Within r2SCAN, LaGaF<sub>6</sub> in Fm-3m (remark: has imaginary modes) is found to have a most imaginary phonon frequency of -28 cm-1 and a highest phonon frequency of 626 cm-1. tetragonal perovskite SRO in I4/mcm was studied in r2SCAN (remark: has imaginary modes), where its most imaginary phonon frequency equals -90 cm-1. Within r2SCAN+rVV10, TlPbYCl<sub>6</sub> in P-31c (remark: has imaginary modes) is found to have a most imaginary phonon frequency of -28 cm-1, a highest phonon frequency of 281 cm-1 and a highest longitudinal phonon frequency at gamma of 281 cm-1. SrNb<sub>4</sub>O<sub>11</sub> in P6<sub>3</sub>22 was studied in r2SCAN (remark: has imaginary modes), where its most imaginary phonon frequency equals -28 cm-1 and its highest phonon frequency equals 882 cm-1. Within r2SCAN, CuZrF<sub>6</sub> (copper(II) hexafluorozirconate) in C2/m (remark: has imaginary modes) is found to have a most imaginary phonon frequency of -37 cm-1 and a highest phonon frequency of 663 cm-1. C14H10MnN6Ni in C2/m was studied in r2SCAN+rVV10 (remark: has imaginary modes), where its most imaginary phonon frequency equals -47 cm-1 and its highest phonon frequency equals 3195 cm-1. Within r2SCAN+rVV10, AuIn<sub>5</sub>Se<sub>8</sub> in P-42m (remark: has imaginary modes) is found to have a most imaginary phonon frequency of -25 cm-1, a highest phonon frequency of 237 cm-1 and a highest longitudinal phonon frequency at gamma of 234 cm-1. Within r2SCAN+U, MgV<sub>3</sub>O<sub>8</sub> in Cm (remark: has imaginary modes) is found to have a most imaginary phonon frequency of -343 cm-1, a highest phonon frequency of 1059 cm-1 and a highest longitudinal phonon frequency at gamma of 1054 cm-1. Within r2SCAN, ZrRhGa in P-62m (remark: has imaginary modes) is found to have a most imaginary phonon frequency of -97 cm-1 and a highest phonon frequency of 237 cm-1. LaPSe4 in P21/m was studied in r2SCAN+rVV10 (remark: has imaginary modes), where its most imaginary phonon frequency equals -32 cm-1, its highest phonon frequency equals 486 cm-1 and its highest longitudinal phonon frequency at gamma equals 483 cm-1. Ba<sub>4</sub>P<sub>2</sub>O in Cmce was studied in r2SCAN+rVV10 (remark: has imaginary modes), where its most imaginary phonon frequency equals -16 cm-1 and its highest phonon frequency equals 397 cm-1. Bi<sub>2</sub>O<sub>2</sub>S (bismuth oxysulfide) in C2/c was studied in r2SCAN (remark: has imaginary modes), where its most imaginary phonon frequency equals -64 cm-1, its highest phonon frequency equals 549 cm-1 and its highest longitudinal phonon frequency at gamma equals 549 cm-1. LaSnOS2 in P4/nmm was studied in r2SCAN (remark: has imaginary modes), where its most imaginary phonon frequency equals -64 cm-1 and its highest phonon frequency equals 552 cm-1. ScNbS<sub>4</sub> in C2/m was studied in r2SCAN+rVV10 (remark: has imaginary modes), where its most imaginary phonon frequency equals -159 cm-1. Ba<sub>2</sub>WF<sub>8</sub> in C2/m was studied in r2SCAN+U (remark: has imaginary modes), where its most imaginary phonon frequency equals -332 cm-1 and its highest phonon frequency equals 633 cm-1. Within r2SCAN, weberite-type La3TaO7 in Cmcm (remark: has imaginary modes) is found to have a most imaginary phonon frequency of -42 cm-1 and a highest phonon frequency of 843 cm-1. CaBi<sub>2</sub>O<sub>4</sub> in R3m was studied in r2SCAN (remark: has imaginary modes), where its most imaginary phonon frequency equals -151 cm-1, its highest phonon frequency equals 534 cm-1 and its highest longitudinal phonon frequency at gamma equals 534 cm-1. Within r2SCAN+rVV10, BaSrGeSe<sub>4</sub> in P2<sub>1</sub>/m (remark: has imaginary modes) is found to have a most imaginary phonon frequency of -31 cm-1, a highest phonon frequency of 313 cm-1 and a highest longitudinal phonon frequency at gamma of 313 cm-1. Within r2SCAN, CaSi<sub>7</sub>N<sub>10</sub> in Pc (remark: has imaginary modes) is found to have a most imaginary phonon frequency of -28 cm-1, a highest phonon frequency of 1208 cm-1 and a highest longitudinal phonon frequency at gamma of 1208 cm-1. Within r2SCAN+rVV10, Pb3SnTe4 in Pmn21 (remark: has imaginary modes) is found to have a most imaginary phonon frequency of -18 cm-1, a highest phonon frequency of 145 cm-1 and a highest longitudinal phonon frequency at gamma of 144 cm-1. Within r2SCAN, Sr(AsF<sub>6</sub>)(BF<sub>4</sub>) in Pnma (remark: has imaginary modes) is found to have a most imaginary phonon frequency of -39 cm-1, a highest phonon frequency of 1146 cm-1 and a highest longitudinal phonon frequency at gamma of 1146 cm-1. Ag3Mg2RuO6 in C2/m was studied in r2SCAN (remark: has imaginary modes), where its most imaginary phonon frequency equals -80 cm-1 and its highest phonon frequency equals 626 cm-1. Within r2SCAN, SnP<sub>3</sub>O<sub>9</sub> in P312 (remark: has imaginary modes) is found to have a most imaginary phonon frequency of -33 cm-1 and a highest phonon frequency of 1356 cm-1. InNb2F11 in Ibam was studied in r2SCAN (remark: has imaginary modes), where its most imaginary phonon frequency equals -30 cm-1, its highest phonon frequency equals 709 cm-1 and its highest longitudinal phonon frequency at gamma equals 709 cm-1. Within r2SCAN, β-pearl ash (remark: has imaginary modes) is found to have a most imaginary phonon frequency of -34 cm-1, a highest phonon frequency of 1513 cm-1 and a highest longitudinal phonon frequency at gamma of 1513 cm-1. gamma2-CoZn<sub>13</sub> was studied in r2SCAN (remark: has imaginary modes), where its most imaginary phonon frequency equals -22 cm-1 and its highest phonon frequency equals 269 cm-1. Within r2SCAN, BaF₆Nb in C2/m (remark: has imaginary modes) is found to have a most imaginary phonon frequency of -77 cm-1, a highest phonon frequency of 625 cm-1 and a highest longitudinal phonon frequency at gamma of 625 cm-1. Within r2SCAN, CsLaNb2O7 in P4/mmm (remark: has imaginary modes) is found to have a most imaginary phonon frequency of -123 cm-1 and a highest phonon frequency of 931 cm-1. Within r2SCAN+rVV10, CsYbBr<sub>3</sub> in Pm-3m (remark: has imaginary modes) is found to have a most imaginary phonon frequency of -21 cm-1, a highest phonon frequency of 189 cm-1 and a highest longitudinal phonon frequency at gamma of 189 cm-1. Within r2SCAN, BaPtF<sub>6</sub> (barium hexafluoroplatinate(IV)) in R-3m (remark: has imaginary modes) is found to have a most imaginary phonon frequency of -52 cm-1, a highest phonon frequency of 623 cm-1 and a highest longitudinal phonon frequency at gamma of 614 cm-1. Cu<sub>2</sub>CoF<sub>9</sub> in C2/m was studied in r2SCAN+U (remark: has imaginary modes), where its most imaginary phonon frequency equals -220 cm-1, its highest phonon frequency equals 646 cm-1 and its highest longitudinal phonon frequency at gamma equals 638 cm-1. CaIrBO<sub>5</sub> in P-1 was studied in r2SCAN (remark: has imaginary modes), where its most imaginary phonon frequency equals -42 cm-1.